## Au2IrRuNb2 (P2/m, No. 10)
GGA-PBEsol results
V/N: 16.0 Å3/atom

## La3NaGeSe3 (I4_132, No. 214)
r²SCAN results
V/N: 29.4 Å3/atom

## ordered Sn0.5Ge0.5F3 (R-3, No. 148)
r²SCAN results
V/N: 15.4 Å3/atom

## MnCo2N3 (I-4m2, No. 119)
r²SCAN results
V/N: 10.0 Å3/atom